Compound  Space group  Method  Average nearest-neighbor distance at the 6-coordinate Po site [angstrom]
monoclinic Sn6S2PoTe3  C2/m  r2SCAN  3.186